Computed values

compound; space group; system; theory; remark; result
Eu-doped tetragonal (P42/nmc) Hf0.5Zr0.5O2 with Eu on 12.5% of cation sites and compensating vacancies on 3.12% of O sites; -; fully relaxed, single Hf14Zr14Eu4O62 SQS; r²SCAN+rVV10; "not checked against measurements; the tetragonal cell is distorted, and is tetragonal only on average; nearer to cubic than to tetragonal"; average high-frequency dielectric constant ε∞ 4.84
HfZrO4; Pc; pair made of substitutional Ti on the Hf site and substitutional C on the O site, polar orthorhombic phase, Hf and Zr in alternate (001) planes, charge +2, at a 3-fold site of O, C1 symmetry, local vibrational mode: the only one; DFT (r2SCAN); its lab check passed, but had no case like this; "harm. freq. 953 cm-1; harmonic vibrational wavenumber after ¹²C → ¹³C isotopic substitution of the defect's C 927 cm-1"
amorphous In-Zn oxide (In:Zn = 1:2); -; "In atom (with a share of the trapped electrons; neighbours O at 2.16, 2.21, 2.24 and 2.25 Å; nearest metal Zn at 2.88 Å; 3.12 Å from the defect) at interstitial H (charge -1; as a hydroxyl; nearest metals Zn at 2.4 Å, Zn at 2.4 Å, In at 2.6 Å, In at 2.7 Å and Zn at 2.7 Å)"; DFT (r2SCAN); "not checked against measurements; a learned potential made the glass; it may ionize in a larger cell; metals trap two of the electrons, and in HSE06 such forms are almost never as stable as charge +1; includes a lasting rearrangement of the glass; without the cell's charged background, about 0.2 eV higher per unit of positive charge; with the core hole its sign may differ"; "initial-state contribution to the In 1s binding energy shift from the average over In atoms in the defect-free film 0.27 eV; defect-induced initial-state shift in the In 1s binding energy of the same atom 0.13 eV"
ZrC; Fm-3m; Fe migration by the vacancy mechanism, on C's site, paired with a vacancy of C, rich limits set by the pure elements or spontaneous vacancies, ignoring other compounds; PBEsol on r²SCAN geometries; "the same calculation in r2SCAN missed its lab check; diffusion in real samples may be far faster"; "activation energy of diffusion with equilibrium vacancies, Zr-rich 1.59 eV; activation energy of diffusion with equilibrium vacancies, C-rich 2.56 eV"
MoO2Cl2 on H-covered GaN(0001) where H occupies 3/4 of the top-layer Ga atoms; -; coverage 0.95 per nm², reacted: MoO2HCl2 (with H from the surface, on Ga and H); rev-vdW-DF2//r²SCAN+rVV10; "not checked against measurements; the slab has an unscreened polarization field; other products may be lower"; reaction energy for chemisorption from the gas, with reaction at the surface (negative = exothermic) -1.32 eV
vapor-phase conversion of Rh(CH3)F5 and Al(CH3)3 into Rh(CH3)2F4 and Al(CH3)2F by exchange of ligands; -; -; PW6B95-D3(BJ)//ωB97X-D3(BJ); "not checked against measurements; a species has a lower, rearranged form; a far lower saddle may exist; a species is a high-lying quartet, not what would really form"; quartet-path TS enthalpy at 298 K, elementary step 2 of 2, from separated reactants -380.5 kJ mol⁻¹
CH3CH(CH3)OH(ads) → CH3C(CH3)OH(ads) + H(ads) on Mo(110) at an I precoverage of 5.3 nm⁻²; -; in-plane cell area 1.12 nm²; r²SCAN+rVV10//rev-vdW-DF2; "the same calculation in rev-vdW-DF2 missed its lab check on clean surfaces' barriers; the layer rearranges into a higher form than its reference, and a lower one may exist"; "forward barrier Ea,fwd, referenced to the adsorbed reactant 1.73 eV; apparent activation barrier, referenced to the gas-phase reactant 0.83 eV; coverage-induced shift of the transition-state energy from its clean-surface value, both relative to the gas phase 1.11 eV"
indium zinc oxide (amorphous, 1 In per 3 Zn); -; "Zn atom (neighbours O at 1.95, 1.98 and 2.05 Å; H at 1.70 Å; nearest metal In at 3.03 Å; 1.7 Å from the defect) at an O vacancy holding one H (charge -1; as H on metal; the missing O was bonded to 1 In and 3 Zn; nearest metals Zn at 1.5 Å, Zn at 1.9 Å, In at 2.2 Å, Zn at 2.7 Å and Zn at 2.9 Å)"; LAK on r²SCAN geometries; "such values missed their lab check; a learned potential made the glass; it may ionize in a larger cell; metals trap two of the electrons, and in HSE06 such forms are almost never as stable as charge +1"; "⁶⁷Zn quadrupolar coupling constant C_Q 27.7 MHz; electric-field-gradient (EFG) asymmetry η 0.17"
amorphous In-Ga-Zn oxide (In:Ga:Zn = 3:1:2); -; "Zn atom (bonded to 4 O; 2.48 Å from the defect) at two interstitial H from a split H2 (charge 0; as one H on metal and a hydroxyl; the metals nearest to either H are Zn at 1.6 Å, Zn at 1.9 Å, Ga at 2.3 Å, Zn at 2.5 Å and In at 2.7 Å)"; DFT (r2SCAN); "not checked against measurements; a learned potential made the glass; includes a lasting rearrangement of the glass; with the core hole its sign may differ"; "initial-state contribution to the Zn 1s binding energy shift from the average over Zn atoms in the defect-free film 0.58 eV; defect-induced initial-state shift in the Zn 1s binding energy of the same atom 0.65 eV"
gaseous GaMe2(iPr-amd); -; name: (N,N'-diisopropylacetamidinato)dimethylgallium; PBE0-D3(BJ)//ωB97X-D3(BJ); "not checked against measurements; the ion is at best metastable"; vertical electron detachment energy of the anion 0.38 eV
alpha-quartz SiO2; P3221; Zr on Si's site next to a vacancy of Si, net spin 1 μB at charge +1 and 0 μB at charge 0; DFT (r2SCAN); this method missed its lab check; "charge-state transition level (1+/0) referenced to the VBM 0.32 eV; charge-state transition level (1+/0) under the CBM 6.29 eV"
the reaction CCH2CHCCCHCHC* → CH2CHCCCHCHC* + C* on Ir(100); -; -; rev-vdW-DF2; -; "breaking C–C bond length in the transition state 2.00 Å; abs(ν_imag) at the TS, rigid slab 420 cm-1; transition-state net Bader charge of the adsorbate -1.06 e; zero-point energy correction to the forward activation energy -0.07 eV"
gaseous AsHPh; -; name: hydrido(phenyl)arsenic; G0W0@ωB97X-D3(BJ)//ωB97X-D3(BJ); not checked against measurements; EB of occupied level 19 (numbered from the HOMO, degenerate levels grouped) 26.5 eV
Hf(NEtMe)4 adsorbed on a free monolayer of WS2; -; non-dissociative adsorption, θ = 0.72 nm⁻²; ωB97M-V//r²SCAN+rVV10; not checked against measurements; ΔE_ads (negative means binding) -1.04 eV
Zr at the Ir(111)/TiN(111) coincidence interface with Ti-terminated TiN; -; solute at its lowest-energy site, one per 1.02 nm², with TiN strained 0.8% and 0.8% to fit a 16:13 surface-cell match at 13.9° rotation; DFT (r2SCAN); an idealized interface, with no sites tried inside the TiN; "closest Zr-Ir separation at the solute atom 2.73 Å; q_Bader of the Zr solute 1.81 e; Hirshfeld magnetic moment of the zirconium solute 0.00 Bohr magnetons; volume of the Voronoi polyhedron around the Zr solute 15.1 Å³"
AlN; -; substitutional Li on the Al site, charge 0, spin 1, about Cs symmetry, nucleus: Al with 4 N at 1.87 to 1.89 Å, 1.89 Å from the atom with the most spin, mean of 2 alike; r²SCAN on HSE06 geometries; -; net spin within the atom's Voronoi cell -0.003 electrons
a shorted capacitor of polar (Pca21) Hf0.5Zr0.5O2 (111) between Rh(111) electrodes; -; 6 cation planes thick, ordered alloy, fcc Rh strained to fit the film, abrupt single-domain model, polarization counted from cubic fluorite, with 1/2 O added for each outermost cation at its top interface, polarized away from the top interface; RPBE on r²SCAN+rVV10 geometries; not checked against measurements; out-of-plane electric field Ez inside the film (negative if antiparallel to P) -2.5 MV/cm
Si0.5Ge0.5(100)-(2×1), with one H on each dimer atom; -; etch step (*Ge)(*Si)(*SiH)GeH + H2O(g) → (*Ge)(*SiH)GeH(OH) + *SiH (H2O breaking the Ge-Si back bond), at the Ge that starts bonded to H at 1.54, Si at 2.40, Si at 2.46 and Ge at 2.44 Å, whose 2.40 Å bond breaks, 1.22 nm² cell; r²SCAN+rVV10; one random arrangement of the alloy; "Ge-O distance at the transition state (a bond that the reaction forms) 1.97 Å; Si-H distance at the transition state (a bond that the reaction forms) 1.93 Å; oxygen–hydrogen separation in the transition state for the bond that breaks 1.11 Å; germanium–silicon separation in the transition state for the bond that breaks 3.40 Å; lower bound for the imaginary wavenumber at the transition state 227 cm-1"
Si3N4-on-silicon system with (111) substrate orientation; -; "N atom (bonded to 3 Si at 1.76 to 1.80 Å; 5.1 Å from the defect's centre; 2.9 Å into the amorphous Si3N4 from the other interface) at an N vacancy (charge 0; spin moment 1 μB; 4.2 Å into the amorphous Si3N4 from the interface) in a stack"; HSE06 ΔSCF; "atoms' shifts narrowly missed their lab check; one small model of the interface; the mean of any spin-split line; atoms move off their sites"; N 1s binding energy shift relative to the average inside the defect-free amorphous Si3N4 0.15 eV
the reaction SiH3N(CH3)2* → SiH2N(CH3)2* + H* on Si-terminated CoSi2(111) precovered with 0.7 iPr-dad per nm²; -; 1.49 nm² cell, iPr-dad: 1,4-diisopropyl-1,4-diazabutadiene; RPBE//rev-vdW-DF2; "the clean surface was searched harder than the layer; the saddle is mainly another motion than the bond's breaking; the clean surface's cell may differ in width; the clean surface's value is doubtful"; coverage-induced shift of the transition-state energy from its clean-surface value, both relative to the gas phase 0.18 eV
InSb (F-43m) with Hg replacing 3.12% of the In atoms (4.5×10²⁰ cm⁻³); -; ordered neutral dopants, lattice constants fixed at pristine r2SCAN+rVV10 values; DFT (r2SCAN); the same calculation in HSE06 missed its lab check; SOC-induced change in optical effective mass (undoped host, rigid bands, same hole concentration) 25 %
indium zinc oxide (amorphous, 2 In per 1 Zn); -; "O atom (neighbours In at 2.09 Å (which has 6 O), In at 2.14 Å (5 O), In at 2.22 Å (5 O); 2.62 Å from the defect) at interstitial H (charge -1; as H on metal; nearest metals Zn at 1.7 Å, In at 2.0 Å, Zn at 2.5 Å, In at 3.1 Å and In at 3.3 Å)"; LAK on r²SCAN geometries; "such values missed their lab check; a learned potential made the glass; usually not the lowest form at this charge; includes a lasting rearrangement of the glass"; "¹⁷O QCC (C_Q) 3.86 MHz; electric-field-gradient (EFG) asymmetry η 0.23"
N diffusion along the Σ7 (0001) twist grain boundary in hcp Ru; -; -; DFT (r2SCAN); this method missed its lab check; "relative stability of substitutional N (energy above the lowest-energy N state there) 1.65 eV; relative stability of the N interstitial (energy above the lowest-energy N state there) 0.00 eV"
CuI; F-43m; shear plane (111), shear direction [-1-12], remaining stresses zero; DFT (PBEsol); the same calculation in r2SCAN missed its lab check; theoretical strength in shear τth (first local maximum of the Cauchy stress) 4.66 GPa
ZnO; -; substitutional Rh on the Zn site, charge +2, spin 1/2, about Cs symmetry, nucleus: O with 3 Zn at 2.02 to 2.03 Å and 1 Rh at 2.05 Å, 2.05 Å from the atom with the most spin; DD-PBE0 on HSE06 geometries; -; "isotropic ¹⁷O HFCC -1.14 MHz; ¹⁷O dipolar hyperfine coupling T (A∥ = a_iso + 2T) -1.95 MHz; nuclear quadrupole coupling constant of ¹⁷O -4.32 MHz; net spin within the atom's Voronoi cell 0.002 electrons"
a-InGaZnO (In:Ga:Zn = 3:2:1); -; "O atom (bonded to 4 In; 2.98 Å from the defect) at an O vacancy (charge 0; the missing O was bonded to 3 In; nearest metals In at 1.9 Å, In at 1.9 Å, In at 2.5 Å, In at 3.0 Å and Ga at 3.4 Å)"; DFT (r2SCAN); "not checked against measurements; a learned potential made the glass; with the core hole its sign may differ"; "initial-state contribution to the O 1s binding energy shift from the average over O atoms in the defect-free film 0.71 eV; defect-induced initial-state shift in the O 1s binding energy of the same atom 0.43 eV"
Pt(MeCp)Me3 adsorbed on bare rutile TiO2(110); -; non-dissociative adsorption, θ = 0.87 nm⁻²; RPBE-D3//r²SCAN+rVV10; "not checked against measurements; depends on the slab's thickness"; ΔE_ads (negative means binding) -1.18 eV
pristine Cu(100); -; O atom (bonded to C, and to Cu of the surface) of intact adsorbed HCOOH, surface coverage 0.99 nm⁻²; RPBE ΔSCF on r²SCAN+rVV10 geometries; -; binding energy of the O 1s photoemission line (zero at the Fermi level, calibrated using one measured line) 532.27 eV
a free-standing (100) film of 6 cation layers cut from polar orthorhombic (Pca21) ZrO2; -; polar axis c, 1×2 cell, bare, doped with 1 Zn for Zr and 1 O vacancy per 51 Å² cell, dopants in the middle layers; LDA on r²SCAN+rVV10 geometries; "not checked against measurements; the doped film is only metastable; includes a rearrangement of a face"; "solution energy for uptake of wurtzite ZnO and release of monoclinic ZrO2 1.659 eV per Zn; abs. change in face-to-face E_vac offset (doped vs. undoped) 0.15 eV"
bare Al(111); -; ordered monolayer of the phosphonic acid C12H27O3P (R-PO(OH)2 → RPO3H* + ½ H2, R = dodecyl); BEEF-vdW on rev-vdW-DF2 geometries; this kind of calculation missed its lab check; surface coverage that minimizes the energy per molecule (out of 3.63, 4.15 and 4.84) 3.63 molecules/nm²
freestanding HfO2 membrane with (001) faces and 6 cation layers, derived from the antipolar orthorhombic Pbca polymorph; -; orientation indexed to a 10.0 × 5.2 × 5.0 Å cell, clean slab, 1 substitutional Si at Hf sites in each 52 Å² lateral cell, dopants in cation layer 1 from the surface; r²SCAN+rVV10; "not checked against measurements; the k-mesh can miss a band edge"; "ionization energy of the surface near the dopants 5.75 eV; ionization energy (IE) on the side opposite the dopants 7.09 eV; surface electron affinity on the side of the slab closer to the dopants 1.79 eV; electron affinity (EA) at the face farther from the dopants 3.13 eV; calculated VBM–CBM gap (counting any surface states) 4.0 eV"
amorphous HfO2 on monolayer WSe2; -; "Hf atom (bonded to 7 O at 2.05 to 2.50 Å and 1 Cl at 2.38 Å; bonded to the added Cl; 2.8 Å into the amorphous HfO2 from the interface) at an O dangling bond (backed by one Hf) with Cl in place of the O (charge 0; 1.2 Å into the amorphous HfO2 from the interface) in a stack"; PBEsol ΔSCF on HSE06+D3(BJ) geometries; "atoms' shifts narrowly missed their lab check; one small model of the interface; the frozen core made Hf's shifts 21% too large in test molecules"; "Hf 4f binding energy shift relative to the average inside the defect-free amorphous HfO2 0.03 eV; Hf 4f ΔBE (initial-state part, ref. mean BE inside a-HfO2 without the defect) 0.19 eV; final-state term in ΔEB(Hf 4f), taking the interior mean of the defect-free amorphous HfO2 as zero -0.16 eV"